Calculated properties

Formula; Space group; Method; Remark; Lowest zone-center optical phonon frequency (negative if imaginary) [cm-1]
yttrium nickel fluoride YNiF5; C2/c, no. 15; PBEsol; not the ground state; 48.31
rhodium palladium arsenide RhPdAs; P-62m, no. 189; MACE-MPA-0 (machine-learned potential); -; 55.10
Bi2O2Se; C2/c, no. 15; SevenNet-l3i5+D3(BJ) (machine-learned potential); -; 55.64
Ti-Fe-Rh compound Ti3FeRh2; P4/mmm, no. 123; PBEsol; -; 68.31
Ba-Ag-Sn compound BaAgSn; P4/nmm, no. 129; PBEsol+SOC; -; 35.24
barium rhodium bismuth oxide BaRhBiO6; P312, no. 149; SevenNet-l3i5 (machine-learned potential); -; 83.44
Mg6Pd2Zn; P-3m1; PBEsol; -; 43.56
sodium chromium oxide Na2CrO4; I-42m, no. 121; PET-OMat-S (machine-learned potential); -; 88.25